At the r²SCAN level, K2CuTaS4 (Fddd) shows a net magnetic moment of 0.00 μB per atom. At the r²SCAN level, Au2 Nb3 (I4/mmm) shows a net magnetic moment of 0.00 μB per atom. According to r²SCAN, Ti5Nb3 (Pmm2) has a shear modulus of 29 GPa and a Young's modulus of 81 GPa. At the PBEsol level, SrCa3Ni4(SO4)8 (C2) shows a shear modulus of 37 GPa and a Young's modulus of 92 GPa.